r2SCAN gives In2AgLiS4 (I-4) a minimum lithium–sulfur bond distance d_min of 2.45 Å, a minimum indium–sulfur bond distance d_min of 2.47 Å and a minimum silver–sulfur bond distance d_min of 2.56 Å.